Calculated properties

niobium sesquioxide (space group #148); HSE06 hybrid DFT; cell parameter a: 8.037 Å; unit-cell edge length c: 14.47 Å; volumetric mass density: 5.756 g/cm^3; average nearest-neighbor distance ⟨d_NN⟩: 2.011 Å; separation of the closest pair of atoms: 1.890 Å
CuMnZrS4 (space group Imma), neutral Cu-on-Zr antisite, 28-atom cell; DFT (PBEsol); near-Fermi-level density of states (DOS, window half-width ≈ 0.4 eV): 0.506 states/eV per atom; spin polarisation in the vicinity of the Fermi level: 2.97 %; net μ_spin per cell: 11.87 Bohr magnetons; maximum atom-resolved spin moment: 2.926 Bohr magnetons
ScNiSn (space group F-43m); mBEEF; near-Fermi-level density of states (DOS, window half-width ≈ 0.2 eV): 0.973 states/eV per atom; average band velocity magnitude at E_F: 3.145 10⁵ m/s
LaZnPO(100) surface (space group #129), 8.0 Å film; DFT (PBEsol); electron affinity χ: 2.71 eV